At the r²SCAN level, Zn5Fe5GaGeS16 (P1) (remark: the magnetic order is undecided) shows a largest atomic moment of 3.51 μB, a magnetisation of 0.10 T and a lead of parallel spins over the best other order of -470 meV per magnetic atom.
According to r²SCAN, Ag2MgI4 (I-42m) has a magnetic moment of 0.0 μB/atom.